amorphous SiO2 with 4.1 F per nm², ligand transfer F* + Si(CH3)3(NMe2) → NMe2* + SiF(CH3)3, which hands NMe2 to a top Si atom (originally bonded to 3 O and 1 F), 1.45 nm² cell / ωB97M-V//r²SCAN+rVV10 (remark: not checked against measurements; one patch of a glass that a learned potential made; the surface is metastable, as it has a lower form) / energy of adsorption before the reaction step (negative if bound): -0.58 eV / reaction energy from the separated reactants to the separated products: -0.38 eV / energy of the adsorbed product state with respect to the separated reactants: -0.61 eV / ΔE_des of the gaseous product: 0.23 eV
Si(100)(2×1) with two F atoms per dimer (one on each Si), etch step (*Si)2(*SiF)SiF + CF2(g) → (*Si)(*SiF)SiF-CF2-*Si (CF2 inserting into the Si-Si back bond), 1.18 nm² cell / HSE06-D3(BJ)//r²SCAN+rVV10 (remark: not checked against measurements) / energy change on adsorption of the intact reactant (negative if bound): -0.24 eV / ΔE (separated reactants → product): -1.63 eV
Ge(111):H (1 H per top Ge), etch step (*Ge)3GeH + NF2(g) → (*Ge)3Ge• + NHF2(g) (NF2• taking H), 1.25 nm² cell / rev-vdW-DF2//r²SCAN+rVV10 (remark: not checked against measurements) / energy change on adsorption of the intact reactant (negative if bound): -0.10 eV / reaction energy from separated reactants to separated products: -0.25 eV / energy change on forming the adsorbed products from the separated reactants: -0.45 eV / desorption energy E_des of the volatile product: 0.20 eV